Q: What does r²SCAN give for BaCaRh4 (F-43m, no. 216)?
A: The shear modulus is 33.0 GPa, the Young's modulus is 90.4 GPa, the Poisson ratio is 0.37, the density is 8.60 g/cm³, the hydrostatic bulk modulus is 117 GPa and the universal anisotropy index is 0.04.

Q: What does r²SCAN give for Rb3(O2)2F (Immm, no. 71)?
A: The shear modulus is 10.5 GPa, the Young's modulus is 27.4 GPa, the Poisson ratio is 0.31, the density is 3.40 g/cm³, the hydrostatic bulk modulus is 23.7 GPa and the universal anisotropy index is 2.1.

Task: estimate the r²SCAN result for Ca4Pd3Si (Pmm2, no. 25).
Answer: shear modulus 19.9 GPa, Young's modulus 52.5 GPa, Poisson ratio 0.32, density 4.36 g/cm³, hydrostatic bulk modulus 47.0 GPa and universal anisotropy index 0.58

Task: estimate the r²SCAN result for SrMg6Ga4 (P-6m2, no. 187).
Answer: shear modulus 29.0 GPa, Young's modulus 72.2 GPa, Poisson ratio 0.24, density 3.56 g/cm³, hydrostatic bulk modulus 46.8 GPa and universal anisotropy index 0.62

Task: estimate the r²SCAN result for TaWO6 (Fm-3m, no. 225).
Answer: shear modulus 105 GPa, Young's modulus 274 GPa, Poisson ratio 0.30, density 6.65 g/cm³, hydrostatic bulk modulus 229 GPa and universal anisotropy index 3.8

Task: estimate the r²SCAN result for BaSr2Pd2 (P4/mbm).
Answer: shear modulus 16.9 GPa, Young's modulus 43.1 GPa, Poisson ratio 0.27, density 5.57 g/cm³, hydrostatic bulk modulus 31.5 GPa and universal anisotropy index 0.15

Task: estimate the r²SCAN result for Y2MgAg5 (I4/mmm, no. 139).
Answer: shear modulus 25.6 GPa, Young's modulus 69.0 GPa, Poisson ratio 0.35, density 7.40 g/cm³, hydrostatic bulk modulus 75.5 GPa and universal anisotropy index 1.7

Task: estimate the r²SCAN result for CoIr3 (Pmmm, no. 47).
Answer: shear modulus 189 GPa, Young's modulus 474 GPa, Poisson ratio 0.25, density 19.6 g/cm³, hydrostatic bulk modulus 320 GPa and universal anisotropy index 0.44

Task: estimate the r²SCAN+rVV10 result for Cu(NH3)Cl (I213, no. 199).
Answer: shear modulus 9.1 GPa, Young's modulus 24.3 GPa, Poisson ratio 0.33, density 2.73 g/cm³, hydrostatic bulk modulus 24.5 GPa and universal anisotropy index 1.1

Task: estimate the r²SCAN+rVV10 result for HgIn4P4S (R3m).
Answer: shear modulus 29.8 GPa, Young's modulus 78.1 GPa, Poisson ratio 0.31, density 5.31 g/cm³, hydrostatic bulk modulus 68.6 GPa and universal anisotropy index 0.81

Task: estimate the r²SCAN+rVV10 result for InSbTe3 (Pnma).
Answer: shear modulus 9.5 GPa, Young's modulus 24.2 GPa, Poisson ratio 0.28, density 5.90 g/cm³, hydrostatic bulk modulus 16.7 GPa and universal anisotropy index 2.1

Task: estimate the r²SCAN result for Ca5Mg4Al (P4/mmm).
Answer: shear modulus 17.4 GPa, Young's modulus 43.4 GPa, Poisson ratio 0.25, density 1.79 g/cm³, hydrostatic bulk modulus 28.7 GPa and universal anisotropy index 3.5